DFT results

At the HSE06-D3(BJ)//r²SCAN+rVV10 level, the reaction Zr(NMe2)2* + F* + Ga(NMe2)3(g) → Zr(NMe2)3* + GaF(NMe2)2(g) at the added Zr atom (originally bonded to 6 F) on β-ZrF4(100) with one added ZrF4 unit (surface unit cell of 1.54 nm²) (remark: not checked against measurements; a state may be metastable) shows a ΔE_uptake of the ligand of -0.35 eV.

According to rev-vdW-DF2//r²SCAN+rVV10, the reaction Al* + CO(g) → Al(CO)* at a top Al atom (originally bonded to 6 F) on six-coordinate site of α-AlF3(01-12) (surface unit cell of 1.92 nm²) (remark: not checked against measurements; a state may be metastable) has a ΔE_uptake of the ligand of -0.32 eV.

At the HSE06-D3(BJ)//r²SCAN+rVV10 level, the reaction Cr(HCOO)* + HCOOH(g) → Cr(HCOO)2* + H* (on O) at a top Cr atom (originally bonded to 5 O) on Cr2O3 (01-12) surface, no adsorbates (surface unit cell of 1.32 nm²) (remark: not checked against measurements; a state may be metastable) shows a ΔE_uptake of the ligand of -1.65 eV.

At the HSE06-D3(BJ)//r²SCAN+rVV10 level, the reaction AlCl3(PMe3)* + PMe3(g) → AlCl3(PMe3)2* at a top Al atom (originally bonded to 3 O) on pristine amorphous Al2O3 surface (surface unit cell of 1.11 nm²) (remark: not checked against measurements; a state may be metastable; crowded by its periodic images; one patch of a glass that a learned potential made) shows a ΔE_uptake of the ligand of -0.41 eV.

At the r²SCAN+rVV10 level, the reaction Sn(OH)2* + F* + H2O(g) → Sn(OH)3* + HF(g) at a top Sn atom (originally bonded to 6 F) on SnF4(001) surface (surface unit cell of 1.65 nm²) (remark: not checked against measurements) shows a ΔE_uptake of the ligand of 0.01 eV.

At the HSE06-D3(BJ)//r²SCAN+rVV10 level, the reaction Hf(NH3)* + NH3(g) → Hf(NH3)2* at a top Hf atom (originally bonded to 6 F) on amorphous HfOF2 (a-HfOF2) (surface unit cell of 1.39 nm²) (remark: not checked against measurements; a state may be metastable; one site of one small amorphous model) shows a ΔE_uptake of the ligand of -1.35 eV.

According to r²SCAN+rVV10, the reaction Zr(OCH3)3* + F* + CH3OH(g) → Zr(OCH3)4* + HF(g) at a top Zr atom (originally bonded to 6 F) on amorphous ZrF4 (a-ZrF4) (surface unit cell of 1.39 nm²) (remark: not checked against measurements; a state may be metastable; one site of one small amorphous model) has a ΔE_uptake of the ligand of 0.69 eV.

According to r²SCAN+rVV10, the reaction Pb* + F* + H(Me2amd)(g) → Pb(Me2amd)* + HF(g) (Me2amd = N,N'-dimethylacetamidinate) at a top Pb atom (originally bonded to 7 F) on PbF2 (β polymorph), (111) surface (surface unit cell of 1.35 nm²) (remark: not checked against measurements; may include a rearrangement of the surface) has a ΔE_uptake of the ligand of 0.69 eV.

At the RPBE//r²SCAN+rVV10 level, the reaction In* + F* + CH3COOH(g) → In(CH3COO)* + HF(g) at a top In atom (originally bonded to 3 O and 3 F) on In2O3(111) (bixbyite, Ia-3, fluorinated surface, 3.4 F/nm²) (surface unit cell of 1.78 nm²) (remark: not checked against measurements; a state may be metastable) shows a ΔE_uptake of the ligand of 0.42 eV.

According to rev-vdW-DF2//r²SCAN+rVV10, the reaction Hf* + F* + Zn(C2H5)2(g) → Hf(C2H5)* + ZnF(C2H5)(g) at a top Hf atom (originally bonded to 6 F; already out on the surface, 6.3 Å from its lattice site) on surface-fluorinated monoclinic HfO2(-111) (F coverage: 18.3 atoms/nm²) (on a reconstructed surface, cell area 1.31 nm²) (remark: not checked against measurements; the surface has many rebuilt forms, and lower ones may exist; the surface is metastable, as it has a lower form) has a ΔE_uptake of the ligand of 1.06 eV.

According to rev-vdW-DF2//r²SCAN+rVV10, the reaction Ba(NMe2)* + F* + Ga(NMe2)3(g) → Ba(NMe2)2* + GaF(NMe2)2(g) at a top Ba atom (originally bonded to 7 F) on BaF2(111) surface (surface unit cell of 1.48 nm²) (remark: not checked against measurements) has a ΔE_uptake of the ligand of 1.47 eV.

At the HSE06-D3(BJ)//r²SCAN+rVV10 level, the reaction Pd* + Cl* + H2(g) → PdH* + HCl(g) at a top Pd atom (originally bonded to 4 Cl) on α-PdCl2(110) (1.55 nm² cell) (remark: not checked against measurements) shows a ΔE_uptake of the ligand of 0.91 eV.

According to RPBE//r²SCAN+rVV10, the reaction In(OiPr)* + F* + iPrOH(g) → In(OiPr)2* + HF(g) at a top In atom (originally bonded to 6 F) on InF3(01-12) surface (surface unit cell of 1.17 nm²) (remark: not checked against measurements; a state may be metastable) has a ΔE_uptake of the ligand of 1.13 eV.

According to rev-vdW-DF2//r²SCAN+rVV10, the reaction La* + SMe2(g) → La(SMe2)* at a top La atom (originally bonded to 8 Cl) on LaCl3(10-10) (1.96 nm² cell) (remark: not checked against measurements) has a ΔE_uptake of the ligand of -0.95 eV.

At the RPBE//r²SCAN+rVV10 level, the reaction Sc(py)* + pyridine(g) → Sc(py)2* (py = pyridine) at a top Sc atom (originally bonded to 6 F) on hexacoordinate site on the (100) face of ScF3 (surface unit cell of 1.62 nm²) (remark: not checked against measurements; a state may be metastable) shows a ΔE_uptake of the ligand of 0.11 eV.

According to HSE06-D3(BJ)//r²SCAN+rVV10, the reaction Ti(SCH3)2* + CH3SH(g) → Ti(SCH3)3* + H* (on O) at a top Ti atom (originally bonded to 5 O) on clean rutile TiO2(110) surface (surface unit cell of 1.15 nm²) (remark: not checked against measurements; a state may be metastable; sensitive to the slab's thickness) has a ΔE_uptake of the ligand of -0.49 eV.

According to rev-vdW-DF2//r²SCAN+rVV10, the reaction Ga(NH2)2* + F* + NH3(g) → Ga(NH2)3* + HF(g) at a top Ga atom (originally bonded to 5 F) on GaF3(01-12) at its fivefold site (2.01 nm² cell) (remark: not checked against measurements; a state may be metastable) has a ΔE_uptake of the ligand of 0.14 eV.

According to RPBE//r²SCAN+rVV10, the reaction Y* + F* + Hacac(g) → Y(acac)* + HF(g) at the added Y atom (originally bonded to 6 F) on YF3(010) with a single extra YF3 formula unit (surface unit cell of 1.66 nm²) (remark: not checked against measurements) has a ΔE_uptake of the ligand of 0.03 eV.

According to rev-vdW-DF2//r²SCAN+rVV10, the reaction Mg* + THF(g) → Mg(THF)* at a top Mg atom (originally bonded to 5 F) on MgF2(110) surface (surface unit cell of 1.58 nm²) (remark: not checked against measurements) has a ΔE_uptake of the ligand of -1.25 eV.

According to rev-vdW-DF2//r²SCAN+rVV10, the reaction Zn(py)* + pyridine(g) → Zn(py)2* (py = pyridine) at a top Zn atom (originally bonded to 4 Cl) on (100) surface of δ-ZnCl2 (surface unit cell of 1.82 nm²) (remark: not checked against measurements) has a ΔE_uptake of the ligand of -0.79 eV.

According to RPBE//r²SCAN+rVV10, the reaction Hf(C2H5)3* + F* + C2H6(g) → Hf(C2H5)4* + HF(g) at a top Hf atom (originally bonded to 6 F) on amorphous HfF4 (a-HfF4) (surface unit cell of 1.39 nm²) (remark: not checked against measurements; one site of one small amorphous model) has a ΔE_uptake of the ligand of 2.43 eV.

According to ωB97M-V//r²SCAN+rVV10, the reaction Si(acac)2* + Hacac(g) → Si(acac)3* + H* (on O) at a top Si atom (originally bonded to 4 O) on amorphous SiO2 with 1.4 free OH per nm² (surface unit cell of 1.45 nm²) (remark: not checked against measurements; a state may be metastable; another Si also takes a fifth neighbour, which the equation doesn't show; crowded by its periodic images; one patch of a glass that a learned potential made; the site is in a strained three-membered ring; the surface is metastable, as it has a lower form) has a ΔE_uptake of the ligand of -0.57 eV.

At the r²SCAN+rVV10 level, the reaction Li* + F* + H2O(g) → Li(OH)* + HF(g) at a top Li atom (originally bonded to 5 F) on LiF(100) surface (surface unit cell of 1.18 nm²) (remark: not checked against measurements) shows a ΔE_uptake of the ligand of 1.01 eV.

According to rev-vdW-DF2//r²SCAN+rVV10, the reaction Sr* + F* + HI(g) → SrI* + HF(g) at a top Sr atom (originally bonded to 7 F) on SrF2(111) surface (surface unit cell of 1.29 nm²) (remark: not checked against measurements) has a ΔE_uptake of the ligand of -0.11 eV.

According to RPBE//r²SCAN+rVV10, the reaction La(CH3CN)* + CH3CN(g) → La(CH3CN)2* at a top La atom (originally bonded to 9 F) on LaF3(0001) surface (surface unit cell of 1.33 nm²) (remark: not checked against measurements; a state may be metastable) has a ΔE_uptake of the ligand of 0.67 eV.

At the rev-vdW-DF2//r²SCAN+rVV10 level, the reaction Mg* + PF3(g) → Mg(PF3)* at a top Mg atom (originally bonded to 5 Cl) on MgCl2(10-14) surface (surface unit cell of 1.56 nm²) (remark: not checked against measurements) shows a ΔE_uptake of the ligand of -0.29 eV.

According to HSE06-D3(BJ)//r²SCAN+rVV10, the reaction Mn(OCH3)* + Cl* + CH3OH(g) → Mn(OCH3)2* + HCl(g) at a top Mn atom (originally bonded to 5 Cl) on MnCl2(10-14) surface (surface unit cell of 1.58 nm²) (remark: not checked against measurements) has a ΔE_uptake of the ligand of 0.60 eV.

According to RPBE//r²SCAN+rVV10, the reaction Sn(acnac)2* + F* + Hacnac(g) → Sn(acnac)3* + HF(g) (acnac = 4-iminopent-2-en-2-olate) at a top Sn atom (originally bonded to 5 O and 1 F) on fluorinated rutile SnO2(110), with 9.3 F per nm² (1.29 nm² cell) (remark: not checked against measurements; a state may be metastable; crowded by its periodic images; sensitive to the slab's thickness) has a ΔE_uptake of the ligand of 1.67 eV.

According to r²SCAN+rVV10, the reaction Si* + F* + SiBr4(g) → SiBr* + SiFBr3(g) at a top Si atom (originally bonded to 3 N and 1 F) on β-Si3N4(0001) facet functionalized with F at 6.0/nm² and NH at 6.0/nm² (surface unit cell of 1.50 nm²) (remark: not checked against measurements) has a ΔE_uptake of the ligand of 0.19 eV.

At the RPBE//r²SCAN+rVV10 level, the reaction Zn* + F* + H2O(g) → Zn(OH)* + HF(g) at a top Zn atom (originally bonded to 5 F) on ZnF2(110) surface (surface unit cell of 1.65 nm²) (remark: not checked against measurements) shows a ΔE_uptake of the ligand of 0.10 eV.

At the HSE06-D3(BJ)//r²SCAN+rVV10 level, the reaction Cu* + Cl* + HNMe2(g) → Cu(NMe2)* + HCl(g) at a top Cu atom (originally bonded to 4 Cl) on CuCl2(001) surface (surface unit cell of 1.67 nm²) (remark: not checked against measurements; a lower magnetic state may exist) shows a ΔE_uptake of the ligand of 1.01 eV.

According to r²SCAN+rVV10, the reaction Hf* + dmpe(g) → Hf(dmpe)* (dmpe = 1,2-bis(dimethylphosphino)ethane) at a top Hf atom (originally bonded to 4 O and 3 Cl) on Cl-terminated (-111) surface of monoclinic HfO2 with 9.2 Cl atoms per nm² (surface unit cell of 1.31 nm²) (remark: not checked against measurements; includes the strain of a crowded layer; may include a rearrangement of the surface) has a ΔE_uptake of the ligand of -2.21 eV.